Within r2SCAN+U shifted to the HSE06 gap, CdF8Mn2Pb (space group #65) is found to have a refractive index in the long-wavelength limit of 1.60, an ion-clamped dielectric constant of 2.55, a n(589 nm) of 1.62, an optical birefringence (λ → ∞) of 0.031, a birefringence (λ = 589 nm) of 0.033 and a V-number of 40.